r²SCAN run on Cl2INa in C2/c, (001)-plane biaxial strain: +2% finished: volume per atom = 31.4 Å³ per atom
MACE-MPA-0 (machine-learned potential) run on PtTi2V in P4/mmm finished: wavenumber of the lowest-lying optical phonon at the Brillouin zone centre (negative if imaginary) = 122.3 1/cm